Compound, Theory, Al-F distance to the leaving ligand in the reactant [Å], Total Wiberg-Mayer bond order to the leaving ligand, Relaxed force constant of the bond that breaks [N/m], Bader charge on the leaving ligand in the reactant [e], Electronic dissociation energy to unrelaxed fragments [kJ/mol]
gas-phase reaction AlMe2F → AlMe2 + F, PBE0-D3(BJ), 1.659, 0.66, 427, -0.89, 656
gas-phase reaction AlF3 → AlF2 + F, PBE0-D3(BJ), 1.629, 0.67, 509, -0.86, 624